{"formula": "α-cristobalite SiO2(101) with 4.9 single silanols per nm²", "case": "band of the antisymmetric C-H stretch of CH3 bonded to N (the lower in wavenumber of 2 such; 3 modes per cell) at the reacting site after the step Zn-O-H* + Hf(NMe2)4 → Zn-O-Hf(NMe2)3* + HNMe2 (earlier: ZnMe2 binds at O-H and loses Me as CH4, then H2O replaces the grafted group's Me with OH, releasing CH4), 1.6 nm² cell", "xc": "PBEsol", "remark": "not checked against measurements; the product may have lower forms; rough, from few k-points", "in-plane infrared intensity I_x + I_y per cell [km/mol]": 140}